Formula	System	Functional	Remark	Result
fluorinated rutile SnO2(110), with 9.3 F per nm²	reaction Sn* + F* + CH3OH(g) → Sn(OCH3)* + HF(g) at a top Sn atom (originally bonded to 5 O and 1 F), 1.29 nm² cell	rev-vdW-DF2//r2SCAN+rVV10	not checked against measurements; a state may be metastable; its electronic state is in doubt; sensitive to the slab's thickness	reaction energy of ligand uptake 0.15 eV
free-standing HfO₂ slab (parent phase: monoclinic P21/c, orientation: (001), cation layers: 6)	2×1 cell, bare, doped with 1 Al for Hf and 1 interstitial H per 53 Å² cell, dopants in the second cation layer	LDA on r2SCAN+rVV10 geometries	not checked against measurements	reaction energy for Al doping that consumes corundum and H₂O and yields monoclinic HfO₂ 0.416 eV per Al; change in the vacuum level difference across the slab relative to the undoped slab (surface closer to the dopants minus surface farther away) -0.25 eV
product complex for the gas-phase silylation reaction HfCl₄ + SiHCl₃ → Hf(SiCl₃)Cl₃ + HCl	spin-zero state	PBE0-D3(BJ)//ωB97X-D3(BJ)	not checked against measurements	ΔH_298 with respect to the isolated reactants 153.1 kJ/mol
B1-phase Al₀.₈₃Sc₀.₁₇N with Lu occupying 4.17% of cation sites	relaxed lattice parameters and positions (zero stress), one Al₃₈Sc₈Lu₂N₄₈ SQS, no configurational averaging	r2SCAN+rVV10	-	average effective coordination number of N 5.8; mean bond length around N 2.072 Å
gas-phase TS for protolytic formation of In(CH₃)₂I from In(CH₃)₃ and HI with release of CH₄	reaction path with 2S+1 = 1	ωB97X-D3(BJ)	-	imaginary frequency ν‡ (absolute value) 634 cm^-1; Hirshfeld fragment charge (first reactant) 0.01 e
pristine Cu(111)	reaction [C4H9N]H* + RuO4 → [C4H9N]ORuO2(OH)* at a full inhibitor layer of butylamine (bound by BuNH2 → C4H10N* + ½ H2; 6.1 per nm²), 1.48 nm² surface unit cell, gas-phase pressure of 10 Pa	transition-state theory on optB88-vdW//r2SCAN+rVV10	not checked against measurements; an unconfirmed saddle; with estimated vibrations	lg(k_rev/s⁻¹), T = 250 °C -0.7; log10 of the reaction probability per surface collision at 250 °C -8.1
electron-attachment-induced NH₂ loss from gas-phase ZrCl₂(NH₂)₂ giving ZrCl₂(NH₂)⁻	-	CCSD(T)//ωB97X-D3(BJ)	not checked against measurements	thermochemical threshold at 0 K 3.23 eV
3rd TS of Sc-O scission in Sc₂O₃ wet etching (etchant HCl, water solvent, cluster model Sc(OH)F(H₂O)-OSc(OH)₂(H₂O))	3 further explicit waters, etchant at 1 mol/L, its parts already together, a path on which the metal first binds the new group; at this point: Sc-O breaks	B3LYP-D4/C-PCM	-	r(Sc–O_leaving) 3.203 Å; imaginary frequency (absolute value) 129 cm^-1